{"compound": "iridium", "space_group": "Fm-3m", "system": "freestanding 2.32 nm (110) film, [1-10] transport, 17 ML slab, 300 K", "method": "RPBE on rescaled r2SCAN geometries", "remark": "not checked against measurements", "ballistic conductance per width [G₀/nm]": 46.4, "ballistic conductance per cross-sectional area [×10¹⁵ S/m²]": 1.54, "ratio to the bulk's ballistic conductance per area": 0.772, "ratio to the bulk's conductivity (at the same constant relaxation time)": 0.585}